Within LDA, the neutral point defect V_Ni (next to 2 Ir, 2 Ni and 6 Si) in Ir3Ni5Si8 in Cm, monoclinic (supercell size: 32 atoms, reference: pure elements) (remark: doubtful: it includes the strain energy of another functional's geometry) is found to have a formation enthalpy of 2.49 eV. Within r2SCAN, Li2Ba2SbBi in P-6m2 is found to have a ΔE_f of -1.09 eV atom⁻¹. MnPd2Au3Ni6 in Pmm2, orthorhombic was studied in r2SCAN (remark: doubtful: it includes the strain energy of another functional's geometry), where its MnPd5Ni6–MnAu5Ni6 mixing energy (Pmm2 endmembers as reference) equals -12.34 meV/atom. The (11-20) surface plane of InGa3AsSb3 in R3m, rhombohedral (6.5 Å slab) was studied in HSE06, where its IP equals 5.08 eV. Within r2SCAN, the (100) surface of CdHg2Se2Te in Cmc21 (6.6 Å film) is found to have an IP of 5.77 eV. The (11-20) surface plane of Y4CuZn2Ga in R-3m, rhombohedral (4.9 Å slab) was studied in PBEsol, where its density of states N(E) averaged over approximately E_F ± 0.2 eV equals 1.216 states/eV per atom. Within r2SCAN, the neutral point defect Ba_Y in BaYMn4P4 in P4/mmm, tetragonal (40-site supercell) is found to have an average outward movement of the atoms coordinating the defect site of 0.111 Å and a maximum atomic displacement in the host lattice of 0.177 Å. N substituting for O (site 1 of 2) in ScGe2TaO8 in I-4m2 (1 in 32) was studied in HSE06, where its substitutional energy equals 4.98 eV. The (11-20) surface plane of HfTa2NbN4 in P3m1, trigonal (6.0 Å slab) was studied in r2SCAN, where its electron work function equals 4.02 eV. Within HSE06, TiCuAl in P-6m2, hexagonal is found to have a density of states N(E) averaged over approximately E_F ± 0.2 eV of 0.496 states/eV per atom and a ⟨v_F⟩ of 4.239 10⁵ m/s. The point defect K_La in CaLaSe2 in P4/mmm, tetragonal (dopant: K, 12.5%) was studied in PBEsol, where its density of states N(E) averaged over approximately E_F ± 0.4 eV equals 0.310 states/eV per atom. LaIrAuAl5 in Imm2, orthorhombic was studied in PET-OMAD-S (machine-learned potential), where its polycrystalline shear modulus in the Voigt-Reuss-Hill approximation equals 44.38 GPa, its E_Hill equals 115.5 GPa, its Poisson's ratio (Voigt–Reuss–Hill average) equals 0.302, its polycrystalline longitudinal sound velocity equals 4.588 km s⁻¹, its aggregate shear-wave velocity V_S equals 2.445 km s⁻¹ and its Debye temperature from elastic wave velocities equals 307.3 K. Sr3Ti2SnO9 in P-3m1 was studied in PBEsol, where its lattice parameter a equals 5.579 Å and its c-axis length equals 6.845 Å. Within HSEsol, CoB in Cmcm, orthorhombic is found to have a density of states N(E) averaged over approximately E_F ± 0.4 eV of 0.189 states/eV per atom. The (100) surface plane of Ba8Ca in I4/mmm, tetragonal (12.8 Å slab) was studied in HSE06, where its electron work function equals 2.31 eV. IrBiSe in P2_1/c, monoclinic was studied in PBEsol, where its density of states N(E) averaged over approximately E_F ± 0.4 eV equals 0.180 states/eV per atom.